Relaxed structures from a DFT study of InAlP2 (P-4m2) with Ge on 12.5% of the Al sites (1.4×10²¹ cm⁻³); ordered alloy, periodic array of neutral dopants, at the undoped r2SCAN lattice

They can include metastable forms, forms that only their symmetry keeps from distorting, and reference structures, such as a clean host or a free molecule. Many lattices were held, and may come from another functional.

A doped cell (Al7GeIn8P16, net moment 0.9 μB), relaxed in r2SCAN on the undoped crystal's lattice:
{"group": "I-42m", "cell": {"a": 11.36, "c": 11.388}, "sites": [["Al", "2b", 0, 0, 0.5], ["Al", "4c", 0, 0.5, 0], ["Al", "8i", 0.2485, 0.2485, 0.5001], ["Ge", "2a", 0, 0, 0], ["In", "16j", 0.0006, 0.2511, 0.7494], ["P", "8i", 0.1243, 0.1243, 0.6141], ["P", "8i", 0.1288, 0.1288, 0.1167], ["P", "16j", 0.1249, 0.375, 0.8869]]}
